When ZnCd3SeS2Te (Cm) is calculated with PET-OMat-S (machine-learned potential), the mean atomic volume is 27.9 Å^3/atom.